{"compound": "scheelite-type lead tungstate", "space_group": "No. 88", "expt.": "bulk modulus 64 GPa (scheelite type, high-pressure unit-cell compression)", "method": "BLYP", "bulk modulus [GPa]": 60}